DFT results

rev-vdW-DF2 run on the reaction HCOOH* → COOH* + H* on Rh(211) precovered with 1.7 acac per nm², 1.78 nm² cell, acac: acetylacetonate (remark: this method missed its lab check on clean surfaces' barriers; no saddle, as the path falls straight to the products) finished: proposed-path barrier height above the adsorbed initial state = 0.18 eV, energy of the highest point on the proposed reaction path with respect to the isolated adsorbed products = 1.12 eV
RPBE//rev-vdW-DF2 run on reaction O2* → 2 O* on Ru(10-15) precovered with 2.2 tmm per nm², 1.35 nm² cell, tmm: trimethylenemethane (remark: the layer rearranges into a lower form than its reference; an adsorbed state may be short-lived; it may split as it lands; counts from the reactant's rearranged layer; the search may have missed a lower arrangement of the layer; no saddle was found on the path) finished: proposed-path barrier height above the adsorbed initial state = 0.00 eV
rev-vdW-DF2 run on Mo(acac)3* ⟶ Mo(acac)2* + acac* over Mo(110) at an acac precoverage of 1.1 nm⁻², 1.75 nm² cell, acac: acetylacetonate (remark: this method missed its lab check on clean surfaces' barriers; the layer rearranges into a higher form than its reference, and a lower one may exist; the barrier may be far too high, as the path may not begin at the reactant's lowest pose; close to its periodic image, so may depend on the cell's size; the search may have missed a lower arrangement of the layer; no saddle, and the path may rise further) finished: proposed-path barrier height above the adsorbed initial state = 0.58 eV
r²SCAN+rVV10//rev-vdW-DF2 run on reaction Ru(tmm)(CO)* → Ru(CO)* + tmm* on Al/Ru-terminated RuAl(110), tmm: trimethylenemethane (remark: the same calculation in rev-vdW-DF2 missed its lab check; no saddle, and the path may rise further; the slab's lower magnetic state isn't used) finished: proposed-path barrier height above the adsorbed initial state = 0.76 eV
rev-vdW-DF2 run on the reaction Si3H8* → SiH3SiH2SiH2* + H* on Si-terminated NbSi2(10-12) precovered with 6.5 Br per nm², 1.53 nm² cell (remark: this method missed its lab check on clean surfaces' barriers; the surface itself rearranges; an adsorbed state may be short-lived; the layer rearranges into a higher form than its reference, and a lower one may exist; the barrier may be far too high, as the top wasn't joined to the reactant; getting through the layer probably has a higher barrier; no saddle, as the path falls straight to the products) finished: proposed-path barrier height above the adsorbed initial state = 0.42 eV, energy of the highest point on the proposed reaction path with respect to the isolated adsorbed products = 0.65 eV